Computed values

- Al5ScN6 (P31m, trigonal): GGA-PBE static dielectric constant 10.1